ordered Ta1.5Nb1.5Pb [R32], biaxially strained by +2.4% in the (0001) plane; r2SCAN+rVV10; calculated band gap: 0.00 eV
tantalum niobium oxide TaNbO5 [I4mm]; PBEsol; frequency of the lowest Γ-point optical mode (negative values denote imaginary frequencies): -176.3 cm⁻¹
RbPbBr2I [P4/mmm]; PBE+D3(BJ) (remark: without LO-TO splitting); highest phonon wavenumber at q = 0 (without LO–TO splitting): 106 cm⁻¹
manganese(II) selenate [Cmcm], ↑↓↑↓ spin stacking of (001) planes; r²SCAN; max. atomic spin moment ms: 4.531 Bohr magnetons; E − EFM (FM-initialized reference): -23.02 meV per Mn atom [experiment: MnSeO4 (α, NiSO4 type, Cmcm): ordered moment 4.76 μB (for Mn, 5 K, neutron diffraction)]
hafnium tin oxide Hf3SnO8 [Pmm2], under uniaxial strain of +2% in the [100] direction, other dimensions fixed; PBE; mean nearest-neighbor separation: 2.057 angstrom; shortest Hf–neighbor distance in the first coordination shell: 2.052 angstrom; maximum distance from Hf to its first-shell neighbors: 2.090 angstrom
Pt3S2Se4 [C2/m], -2.4% biaxial strain in (001), no Poisson relaxation; PBE+D3(BJ); mean nearest-neighbor separation: 2.434 angstrom; shortest S–neighbor distance in the first coordination shell: 2.387 angstrom; maximum distance from S to its first-shell neighbors: 2.390 angstrom
CuO [P42/mmc], -1.2% uniaxial strain along [001]; PBE; a-axis length: 2.968 angstrom; length of lattice vector c: 5.099 angstrom; mass density: 5.881 g cm⁻³; mean nearest-neighbor separation: 1.956 angstrom; shortest O–neighbor distance in the first coordination shell: 1.956 angstrom; maximum distance from O to its first-shell neighbors: 1.956 angstrom [experiment: unstrained CuO (tenorite, C2/c): density 6.5 g/cm³]
aluminium phosphide [Pa-3]; PET-OMat-S (machine-learned potential); atomic volume: 19.1 Å³/atom